formula; symmetry; case; theory; remark; apparent charge-carrier density from the modulus of the mean Hall constant at 295 K [×10²² cm⁻³]; Hall-effect mobility at 295 K per nm of carrier mean free path [cm²/(V s)]
AuCaCd; Pnma; r²SCAN meta-GGA geometry, axes labelled c, a, b from longest to shortest; HSE06 + Boltzmann transport with a constant mean free path; the same calculation in r2SCAN missed its lab check; 7.23; 0.530
silver(I) orthoborate (Ag3BO3); R32; geometry optimized at the r²SCAN level; r²SCAN + Boltzmann transport with a constant mean free path; "this method missed its lab check; the lattice has imaginary phonons at 295 K in one or more functionals; the bands' parts of the mean Hall coefficient nearly cancel, so unequal scattering could change even its sign"; 0.429; 1.17
AgLaMg; P-62m; geometry optimized at the r²SCAN level; HSE06 + Boltzmann transport with a constant mean free path; the same calculation in r2SCAN missed its lab check; 2.21; 1.75
CuSe2Tl; I-42d; geometry optimized at the r²SCAN level; PBEsol + Boltzmann transport with a constant mean free path; "the same calculation in r2SCAN missed its lab check; its Fermi surface is small, so slight doping could change this greatly; it has a gap, or nearly one, in some functional, so may be no metal"; 0.0276; 5.66
N5Nb4; I4/m; geometry optimized at the r²SCAN level; PBEsol + Boltzmann transport with a constant mean free path; "the same calculation in r2SCAN missed its lab check; so anisotropic that a polycrystal's value can lie far from the mean"; 1.31; 3.24
Au5K3Tl; Imma; at the r2SCAN equilibrium geometry, lattice constants ordered a < c < b; r²SCAN + SOC + Boltzmann transport with a constant mean free path; the same calculation in r2SCAN missed its lab check; 0.401; 3.60
Al3Ge2NiY3; P-62m; geometry optimized at the r²SCAN level; r²SCAN + SOC + Boltzmann transport with a constant mean free path; the same calculation in r2SCAN missed its lab check; 9.87; 0.286
Y4C5; Pbam; r2SCAN structure, axes c < a < b; PBEsol + Boltzmann transport with a constant mean free path; the same calculation in r2SCAN missed its lab check; 4.11; 0.720
Lu5NiPb3; P63/mcm; r2SCAN structure; LAK + Boltzmann transport with a constant mean free path; the same calculation in r2SCAN missed its lab check; 1.05; 2.56
InLaPt; P-62m; geometry optimized at the r²SCAN level; LAK + Boltzmann transport with a constant mean free path; the same calculation in r2SCAN missed its lab check; 2.14; 1.54
ZrNi2Si2; I4/mmm; r2SCAN structure; r²SCAN + SOC + Boltzmann transport with a constant mean free path; the same calculation in r2SCAN missed its lab check; 8.66; 0.743
SrAu3Al2; Pnma; r2SCAN structure, axes b < c < a; HSE06 + Boltzmann transport with a constant mean free path; the same calculation in r2SCAN missed its lab check; 1.99; 1.42